LaNi3Ge2 [P6_3/mmc] by DFT-r2SCAN => density of states at the Fermi level 0.58 per eV per atom
orthorhombic Y3Ge5 by DFT-r2SCAN => density of states at the Fermi level 0.35 per eV per atom
LaFeSn3 [I4mm] by DFT-r2SCAN => density of states at the Fermi level 0.46 per eV per atom
Hf3Zr3ZnSb2 [P-62m] by DFT-r2SCAN => density of states at the Fermi level 0.44 per eV per atom